LaIn3Bi2(001) slab (C2/c), film 18.4 angstroms in thickness | r2SCAN+SOC | D(E) averaged from about 0.2 eV below to about 0.2 eV above EF: 0.414 states/eV per atom
La3Rh4Ga2 (C2/m), (010) surface, 8.4 Å film | SOGGA | D(E) averaged from about 0.2 eV below to about 0.2 eV above EF: 0.710 states/eV per atom
LaAg2Zn (R-3m) | HSE | D(E) averaged from about 0.2 eV below to about 0.2 eV above EF: 0.614 states/eV per atom | average Fermi velocity: 5.578 10⁵ m/s
MgHf5N6 (C2/m), (010) surface, 14.2 Å film | r²SCAN | D(E) averaged from about 0.2 eV below to about 0.2 eV above EF: 0.346 states/eV per atom